Computed values

At the r²SCAN level, VW2Cr in P4/mmm shows an imaginary part of the interband dielectric function at 3 eV of 24 and an imaginary part of the interband dielectric function at 5 eV of 24. According to r²SCAN, Ca2AgZn7 in P-4m2 has an imaginary part of the interband dielectric function at 0.5 eV of 83, an imaginary part of the interband dielectric function at 0.75 eV of 49, an imaginary part of the interband dielectric function at 1 eV of 25, an imaginary part of the interband dielectric function at 1.25 eV of 18, an imaginary part of the interband dielectric function at 1.5 eV of 20 and an imaginary part of the interband dielectric function at 2 eV of 8.0. At the r²SCAN level, RhAuZn2 in I4/mmm shows an imaginary part of the interband dielectric function at 0.5 eV of 20, an imaginary part of the interband dielectric function at 0.75 eV of 17, an imaginary part of the interband dielectric function at 1 eV of 15, an imaginary part of the interband dielectric function at 1.25 eV of 15, an imaginary part of the interband dielectric function at 1.5 eV of 15 and an imaginary part of the interband dielectric function at 2 eV of 13. At the r²SCAN level, Rh6Ir2Pt in C2/m shows an imaginary part of the interband dielectric function at 3 eV of 15 and an imaginary part of the interband dielectric function at 5 eV of 3.9. According to r²SCAN, Pd7SnSb2Te2 in I4/mmm has an imaginary part of the interband dielectric function at 0.5 eV of 41, an imaginary part of the interband dielectric function at 0.75 eV of 51, an imaginary part of the interband dielectric function at 1 eV of 56, an imaginary part of the interband dielectric function at 1.25 eV of 41, an imaginary part of the interband dielectric function at 1.5 eV of 33 and an imaginary part of the interband dielectric function at 2 eV of 19. At the r²SCAN level, Pd3CuGe2 in Ibam shows an imaginary part of the interband dielectric function at 3 eV of 13 and an imaginary part of the interband dielectric function at 5 eV of 7.2. At the r²SCAN level, Ru5RhAl6 in Cmmm shows an imaginary part of the interband dielectric function at 0.5 eV of 29, an imaginary part of the interband dielectric function at 0.75 eV of 9.3, an imaginary part of the interband dielectric function at 1 eV of 4.9, an imaginary part of the interband dielectric function at 1.25 eV of 3.2, an imaginary part of the interband dielectric function at 1.5 eV of 2.7 and an imaginary part of the interband dielectric function at 2 eV of 4.0. At the r²SCAN level, TiCr5 in Cmmm shows an imaginary part of the interband dielectric function at 0.5 eV of 21, an imaginary part of the interband dielectric function at 0.75 eV of 12, an imaginary part of the interband dielectric function at 1 eV of 16, an imaginary part of the interband dielectric function at 1.25 eV of 24, an imaginary part of the interband dielectric function at 1.5 eV of 28 and an imaginary part of the interband dielectric function at 2 eV of 26. According to r²SCAN, BaMn2Al9 in P6/mmm has an imaginary part of the interband dielectric function at 0.5 eV of 31, an imaginary part of the interband dielectric function at 0.75 eV of 22, an imaginary part of the interband dielectric function at 1 eV of 20, an imaginary part of the interband dielectric function at 1.25 eV of 18, an imaginary part of the interband dielectric function at 1.5 eV of 22 and an imaginary part of the interband dielectric function at 2 eV of 27. At the r²SCAN+rVV10 level, La2Y2O in P4/mmm shows an imaginary part of the interband dielectric function at 0.5 eV of 66, an imaginary part of the interband dielectric function at 0.75 eV of 42, an imaginary part of the interband dielectric function at 1 eV of 39, an imaginary part of the interband dielectric function at 1.25 eV of 32, an imaginary part of the interband dielectric function at 1.5 eV of 21 and an imaginary part of the interband dielectric function at 2 eV of 17. At the r²SCAN level, Ba2Au3Zn4Bi in P-4m2 shows an imaginary part of the interband dielectric function at 3 eV of 10 and an imaginary part of the interband dielectric function at 5 eV of 6.0. At the r²SCAN level, Zr2Au6Al in C2/m shows an imaginary part of the interband dielectric function at 0.5 eV of 37, an imaginary part of the interband dielectric function at 0.75 eV of 39, an imaginary part of the interband dielectric function at 1 eV of 30, an imaginary part of the interband dielectric function at 1.25 eV of 25, an imaginary part of the interband dielectric function at 1.5 eV of 25 and an imaginary part of the interband dielectric function at 2 eV of 21. At the r²SCAN level, ZrTi2Pd9 in P4/mmm shows an imaginary part of the interband dielectric function at 0.5 eV of 16, an imaginary part of the interband dielectric function at 0.75 eV of 15, an imaginary part of the interband dielectric function at 1 eV of 21, an imaginary part of the interband dielectric function at 1.25 eV of 27, an imaginary part of the interband dielectric function at 1.5 eV of 43 and an imaginary part of the interband dielectric function at 2 eV of 50. At the r²SCAN level, SrNi2In5 in Immm shows an imaginary part of the interband dielectric function at 3 eV of 16 and an imaginary part of the interband dielectric function at 5 eV of 6.2. At the r²SCAN level, BaMg2NiZn in P4/mmm shows an imaginary part of the interband dielectric function at 0.5 eV of 22, an imaginary part of the interband dielectric function at 0.75 eV of 13, an imaginary part of the interband dielectric function at 1 eV of 5.5, an imaginary part of the interband dielectric function at 1.25 eV of 8.3, an imaginary part of the interband dielectric function at 1.5 eV of 11 and an imaginary part of the interband dielectric function at 2 eV of 17. At the r²SCAN level, NbWMo2 in F-43m shows an imaginary part of the interband dielectric function at 0.5 eV of 58, an imaginary part of the interband dielectric function at 0.75 eV of 35, an imaginary part of the interband dielectric function at 1 eV of 39, an imaginary part of the interband dielectric function at 1.25 eV of 35, an imaginary part of the interband dielectric function at 1.5 eV of 34 and an imaginary part of the interband dielectric function at 2 eV of 25.